Calculated properties

formula  case  theory  remark  result
reduced-density amorphous InGaZnO4 (ρ = 5.53 g cm⁻³)  Ga atom (bonded to 4 O at 1.83 to 1.90 Å) (the 3rd highest in coupling of 4 such), defect-free, quenched sample 2  DFT (r2SCAN)  such values missed their lab check; a learned potential made the glass  NQCC C_Q for Ga-71 14.3 MHz; asymmetry ηQ of the quadrupole coupling tensor 0.51
HI-adsorbed α-quartz SiO2 (0001) surface, 9.7 geminal silanol groups/nm²  coverage 0.70 per nm², intact  rev-vdW-DF2//r2SCAN+rVV10  the same calculation in r2SCAN+rVV10 missed its lab check  E_ads (negative for stable adsorption) -0.20 eV